DFT results

At the r2SCAN meta-GGA level, GdSnI8O23F (P1, no. 1) shows a volume of 17 Å³ per atom. According to HSE06 hybrid DFT, PtSbP (P213) has a volume of 19 Å³ per atom.